Computed values

amorphous HfO2 with 6.7 OH per nm², reaction GaCl3 → GaCl2* + Cl* at a full inhibitor layer of (dimethylamino)trimethylsilane (bound by SiMe3(NMe2) + H* → SiC3H9* + C2H7N; 2.5 per nm²), 1.19 nm² cell; optB88-vdW//r2SCAN+rVV10 (remark: not checked against measurements; one patch of a glass that a learned potential made); transition-state energy (relative to the separated reactants) -0.49 eV; activation barrier (from the adsorbed state) 1.32 eV; shift of the transition-state energy by the inhibitor (inhibited less uninhibited surface, each at its best site) 1.03 eV; reaction energy (from the separated reactants to the adsorbed products) -0.50 eV